Simulation summary

DFT-r2SCAN gives Lu2MgSiO6 in R-3 (remark: without LO-TO splitting) a highest zone-center phonon of 782 cm⁻¹.

DFT-r2SCAN predicts that MgCd4S2Se3 in R3m (remark: without LO-TO splitting) has a highest zone-center phonon of 322 cm⁻¹.